DFT results

α-cristobalite SiO2(101) with 4.9 single silanols per nm², etch step (*O)2Si(OH)2 + HCOOH(g) → (*O)Si(OCHO)(OH)2 + *OH (HCOOH breaking the Si-O back bond; once the site has reacted with 1 H2O), 1.63 nm² cell by HSE06-D3(BJ)//r2SCAN+rVV10 → calculated E_g of the thin slab before reaction, surface states included 7.73 eV, highest occupied level of the slab relative to the vacuum level before reaction -9.36 eV, slab conduction band minimum (CBM) including surface states, relative to vacuum, before reaction -1.63 eV, calculated thin-slab energy gap at the reaction saddle point, taking surface states into account 6.65 eV, calculated E_gap (thin slab, incl. surface states, products adsorbed) 7.32 eV
gaseous Ru(CO)4(NCMe), name: (acetonitrile)tetracarbonylruthenium by ωB97M-V without VV10//ωB97X-D3(BJ) (remark: not checked against measurements) → mean electronic polarisability at zero frequency 19.9 Å³
polar orthorhombic zirconia, Mn at the Zr position (MnZr) by r²SCAN → no. of unpaired e⁻ (charge 0) 3, no. of unpaired e⁻ (charge -1) 4, no. of unpaired e⁻ (charge -2) 5, Mn local moment for q = 0 (PAW sphere) 2.91 μ_B, Mn local moment for q = -1 (PAW sphere) 3.75 μ_B, Mn local moment for q = -2 (PAW sphere) 4.52 μ_B
the reaction COOH* → CO* + OH* on Si-terminated tetragonal MoSi2(112) by harmonic transition-state theory on optB88-vdW//rev-vdW-DF2 (remark: the same calculation in rev-vdW-DF2 missed its lab check on barriers) → log10 k_f(200 °C) in s⁻¹ 7.6, log10 k_f(300 °C) in s⁻¹ 8.8, log10 k_f(400 °C) in s⁻¹ 9.6, log10 k_b (s⁻¹ per site, unit coverages) at 300 °C -0.7
the reaction Ru(dmbd)(CO)3* → Ru(dmbd)(CO)2* + CO* on Ru(0001) precovered with 3.8 NH per nm², 1.59 nm² cell, dmbd: 2,3-dimethylbutadiene by optB88-vdW//rev-vdW-DF2 (remark: the same calculation in rev-vdW-DF2 missed its lab check on clean surfaces' barriers; it binds differently on the clean surface) → ΔE_TS relative to the clean surface (gas-phase reference for both) 0.61 eV
tetragonal Al3Ru2 (I4/mmm, #139), Al excess of 0.2 at.% by PBEsol + transition-state theory with r2SCAN vibrations (remark: the same calculation in r2SCAN missed its lab check on diffusion in compounds; uses lower magnetic states in which it wasn't relaxed; a lower path may exist) → activation energy for net-transport (non-tracer) diffusion of Ru along the c axis at 300 °C 3.66 eV, log₁₀(D_c / cm² s⁻¹) for net Ru transport at 100 °C (non-tracer) -52.6, log₁₀(D_c / cm² s⁻¹) for net Ru transport at 300 °C (non-tracer) -35.3, log₁₀(D_c / cm² s⁻¹) for net Ru transport at 400 °C (non-tracer) -30.5
transfer of one hydrogen atom from adsorbed MoO2(NH3) to the Mo/N-terminated β-Mo2N(001) surface to leave adsorbed MoO2(NH2) by harmonic transition-state theory on optB88-vdW//rev-vdW-DF2 (remark: the same calculation in rev-vdW-DF2 missed its lab check on barriers) → log10 k_f(200 °C) in s⁻¹ -0.5, log10 k_f(300 °C) in s⁻¹ 1.7, log10 k_f(400 °C) in s⁻¹ 3.2, log10 k_b (s⁻¹ per site, unit coverages) at 300 °C -1.6
C2* decomposition to 2 C* over copper (111) by harmonic transition-state theory on r2SCAN+rVV10//rev-vdW-DF2 (remark: the same calculation in rev-vdW-DF2 missed its lab check on barriers; only an estimate, as no saddle converged) → log10 k_f(200 °C) in s⁻¹ -20.9, log10 k_f(300 °C) in s⁻¹ -15.0, log10 k_f(400 °C) in s⁻¹ -10.8
rhombohedral barium titanate (R3m, #160), Cu at the Ti position (CuTi) by HSE → nearest-neighbour Cu–O distance, charge state -1 1.98 Å, off-centre displacement of the Cu atom at charge -1 0.11 Å, nearest-neighbour Cu–O distance, charge state -2 2.04 Å, off-centre displacement of the Cu atom at charge -2 0.11 Å, nearest-neighbour Cu–O distance, charge state -3 2.13 Å, off-centre displacement of the Cu atom at charge -3 0.04 Å
amorphous 3:1:1 indium-gallium-zinc oxide, O atom (bonded to 2 In and 1 Ga at 1.84 to 2.14 Å), pristine, quenched model 1 by r²SCAN (remark: such values missed their lab check; a learned potential made the glass) → ¹⁷O QCC (C_Q) 4.81 MHz, quadrupole asymmetry parameter η 0.42
pristine (100) surface of TiN, reaction [C4H7O]* + Ru(tmm)(CO)3 → [C4H7O]Ru(tmm)(CO)2* + CO (Ru(tmm)(CO)3 = tricarbonyl(trimethylenemethane)ruthenium) at a full inhibitor layer of butanal (bound by butanal → C4H7O* + ½ H2; 5.6 per nm²), less one molecule per cell,, A = 1.78 nm² per cell by optB88-vdW//r2SCAN+rVV10 (remark: not checked against measurements) → net reaction energy with reactants and products at infinite separation 1.77 eV
Pt(111) (clean surface), full inhibitor layer of aniline (bound by aniline → aniline*), 1.67 nm² slab cell, inhibitor loading 1.8 molecules/nm² by r2SCAN+rVV10 → largest gap diameter with the least tightly bound molecule missing 7.7 Å, fraction of the surface shadowed by the molecules' van der Waals spheres 0.71, largest gap diameter 2.5 Å, average adsorbate height above the surface (to the top atom of each molecule) 2.9 Å